Q: What does LDA on r²SCAN+rVV10 geometries give for a free-standing (001) film of 6 cation layers cut from polar orthorhombic (Pca21) Hf0.5Zr0.5O2 (polar axis c, Hf and Zr in alternate planes, 1×2 cell, with 2 × (OH⁻ added on the positive face and H⁺ added on the negative face), doped with 2 Dy for Hf and 1 O vacancy per 53 Å² cell, dopants in the outermost cation layer at the polarization's positive face) (remark: the same calculation in r2SCAN+rVV10 missed its lab check; includes a lasting rearrangement of the host; includes the doped film's leaving its phase with the dopants in the middle; includes a move of the O vacancy to the surface with the dopants in the middle)?
A: The segregation energy from the film's middle (negative if favorable) is 0.028 eV per Dy.

Q: What does r²SCAN+rVV10 give for a free-standing (101) film of 6 cation layers cut from anatase (I41/amd) TiO2 (2×1 cell, bare, doped with 2 Dy for Ti and 1 O vacancy per 39 Å² cell, dopants in the outermost cation layer) (remark: this method missed its lab check)?
A: The segregation energy from the film's middle (negative if favorable) is -0.370 eV per Dy.